Calculated properties

PBEsol predicts that the AlBNAs (11-20) surface [R3m] (8.1 Å film) has a conduction band minimum below the vacuum level of 4.27 eV.
HSEsol predicts that the ordered K0.5Na0.5I (11-20) surface [R-3m] (7.1 Å film) has a conduction band minimum below the vacuum level of 1.83 eV.
LDA gives the wurtzite zinc monoselenide (10-10) surface [P63mc] (6.9 Å film) a conduction band minimum below the vacuum level of 4.11 eV. Experimentally, ZnSe (cubic, F-43m) has an electron affinity of 4.09 eV.
PBEsol+D3(BJ) predicts that a sheet of AuBr [P42/ncm] (3 layers) has a conduction band minimum below the vacuum level of 3.69 eV.